Computed values

## Ag4AuZn in Amm2
r2SCAN results
interband ε2 (0.5 eV): 119
interband ε2 (0.75 eV): 42
interband ε2 (1 eV): 32
interband ε2 (1.25 eV): 23
interband ε2 (1.5 eV): 13
interband ε2 (2 eV): 4.7

## SrLaAgSi3 in Fmmm
r2SCAN results
permittivity at 633 nm (ε1): 11
permittivity at 633 nm (ε2): 11

## Ti5N2 in C2/c
r2SCAN results
interband ε2 (3 eV): 14
interband ε2 (5 eV): 7.4

## K2Tl3NpS6 in C2/m
r2SCAN+rVV10 results
electron density of states mass: 31 m_e
effective density of conduction states at 300 K: 4.2e+21 per cm³
distance to the next conduction band: 0.26 eV
hole mass: 1.6 m_e
hole density of states mass: 2.6 m_e
effective density of valence states at 300 K: 1e+20 per cm³

## K3Ag3HgCl8 in R-3m
r2SCAN+rVV10 results
volume: 26.2 Å³ per atom

## UPu5P6 in C2/m
r2SCAN results
calculated band gap: 0.00 eV

## CeFeO3 in Pnma
r2SCAN+U results
site moments (Ce): 0.94 μB

## MgZrSn in P4/nmm
r2SCAN results
formation energy: -0.36 eV per atom

## HfTiMnIn in P4mm
r2SCAN results
interband ε2 (3 eV): 16
interband ε2 (5 eV): 10

## Ac2ZnFeO6 in C2/m
r2SCAN+U results
electrons per atom (filled shells, Ac 5f): 0.4
band centre from the Fermi level (filled shells, Ac 5f): -3.17 eV
electrons per atom (filled shells, O 2p): 4.9
band centre from the Fermi level (filled shells, O 2p): -2.95 eV

## YAg2In in P6_3/mmc
r2SCAN results
quadrupole coupling size (In): 277 MHz
highest NQR line (In): 46.1 MHz

## Ba2V3HP6O22 in P-1
r2SCAN+U results
energy above hull: 0.0 meV/atom
density: 3.68 g/cm³

## BaLaAg5Al5 in Pmmm
r2SCAN results
electrons per atom (filled shells, Ba 5p): 6.0
band centre from the Fermi level (filled shells, Ba 5p): -13.32 eV
electrons per atom (filled shells, La 5d): 2.3
band centre from the Fermi level (filled shells, La 5d): -2.07 eV
electrons per atom (filled shells, La 4f): 0.1
band centre from the Fermi level (filled shells, La 4f): -1.85 eV

## Hf4RhAl in I422
r2SCAN results
mean Bader charge (Hf): 0.77 e
mean Bader charge (Rh): -2.43 e
mean Bader charge (Al): -0.65 e

## Ca2Rh3PdGe4 in P-4m2
r2SCAN results
interband ε2 (0.5 eV): 100
interband ε2 (0.75 eV): 64
interband ε2 (1 eV): 37
interband ε2 (1.25 eV): 36
interband ε2 (1.5 eV): 21
interband ε2 (2 eV): 8.2

## Bi4VTe7 in P-3m1
r2SCAN+rVV10 shifted to the HSE06 gap results
refractive index at 589 nm (across c): 5.99
refractive index at 589 nm (along c): 5.65

## LaPd5P in P4/mmm
r2SCAN results
mean Bader charge (La): 1.48 e
mean Bader charge (Pd): -0.29 e
mean Bader charge (P): -0.05 e

## PuMn2Si2 in I4/mmm
r2SCAN results
interband ε2 (0.5 eV): 46
interband ε2 (0.75 eV): 35
interband ε2 (1 eV): 26
interband ε2 (1.25 eV): 23
interband ε2 (1.5 eV): 23
interband ε2 (2 eV): 22

## KErP2S7 in P2_1/c
r2SCAN results
distance to the next valence band: 0.00 eV

## K2Mn(PO4)2 in P-3
r2SCAN+U results
volume: 14.1 Å³ per atom

## HoCrO4F in C2/m
HSE06 results
remark: 4f levels left out
calculated least direct gap: 3.94 eV

## CrNi2Pd in P4/mmm
r2SCAN results
net magnetic moment: 0.18 μB per atom

## ZrRh5In2 in I4/mmm
r2SCAN results
states at the Fermi level: 0.68 per eV per atom

## ScAuAl in Pnma
r2SCAN results
mean interband ε2 from 800 to 2500 nm: 31